PET-MAD-S 1.6 (machine-learned potential) run on Al6P5As (space group P-4m2), +0.8% uniaxial strain along [001] finished: volume per atom = 21.0 Å^3/atom